Computed values

compound, symmetry, system, theory, remark, energy of formation [eV]
W2AlN, P63/mmc, "neutral Al vacancy, 32-atom cell, from the pure elements", SevenNet-l3i5 (machine-learned potential), -, 2.49
Ti3MoSi8, Imm2, "neutral Ti vacancy (site 2 of 2), 36-atom cell, from the pure elements", DFT (r2SCAN), doubtful: it includes the strain energy of another functional's geometry, 2.41
SnPbSSe, R3m, "neutral antisite lead on the sulfur sublattice, 28-atom supercell, elemental reference states", rSCAN, doubtful: it includes the strain energy of another functional's geometry, 2.89
SnSi₂Ge₃, P3m1, "neutral silicon monovacancy (site 2 of 4), 48-atom supercell, elemental reference states", PET-OMat-S (machine-learned potential), -, 2.56
MoTiSe₂Te₂, P3m1, "neutral antisite tellurium on the titanium sublattice, 24-atom supercell, elemental reference states", r2SCAN+rVV10, doubtful: it includes the strain energy of another functional's geometry, 4.20
CdZn₂In₂O₆, R3m, "neutral antisite indium on the cadmium sublattice, 44-atom supercell, elemental reference states", DFT (PBE), -, -0.85
barium monoferrite (BaFe₂S₄), -, "neutral interstitial iron, 28-atom supercell, elemental reference states", SevenNet-0 (machine-learned potential), doubtful, 0.04
CrGaO₃, R3c, "neutral antisite gallium on the chromium sublattice, 40-atom supercell, elemental reference states", DFT (PBEsol), -, 0.10